Computed values

crystal  symmetry  system  theory  remark  result
gaseous MoO3  -  name: molybdenum trioxide  ωB97X-D3(BJ)  -  ω_harm (mode 1 of 6, numbered by increasing wavenumber) 235 cm⁻¹; ω_harm (mode 2 of 6, numbered by increasing wavenumber) 344 cm⁻¹; ω_harm (mode 3 of 6, numbered by increasing wavenumber) 346 cm⁻¹; ω_harm (mode 4 of 6, numbered by increasing wavenumber) 1019 cm⁻¹; ω_harm (mode 5 of 6, numbered by increasing wavenumber) 1020 cm⁻¹; ω_harm (mode 6 of 6, numbered by increasing wavenumber) 1064 cm⁻¹
gas-phase reaction BF → B + F  -  -  a collision-limit estimate on r²SCAN-D4//PBE0-D3(BJ)  not checked against measurements  upper-bound log10 k(p→∞) at 200 °C, with k in s⁻¹ -66.6; upper-bound log10 k(p→∞) at 300 °C, with k in s⁻¹ -52.2; upper-bound log10 k(p→∞) at 400 °C, with k in s⁻¹ -42.0
ZnSe (zinc(II) selenide)  -  chlorine incorporated on the selenium sublattice (Cl_Se)  r²SCAN  -  QTAIM charge of the Cl atom with the defect in the +1 charge state -0.67 e
LaCu2  P6/mmm  (0001) top surface, current in that plane and perpendicular to [11-20], single crystal with fully diffuse surfaces  r²SCAN + a Boltzmann size-effect model  not checked against measurements; its bulk resistivity comes from a calculation that missed its lab check  295 K resistivity of a square nanowire, 5 nm × 5 nm cross-section 34.0 μΩ-cm; 295 K resistivity of a square nanowire, 10 nm × 10 nm cross-section 24.9 μΩ-cm; 295 K resistivity of a square nanowire, 20 nm × 20 nm cross-section 20.4 μΩ-cm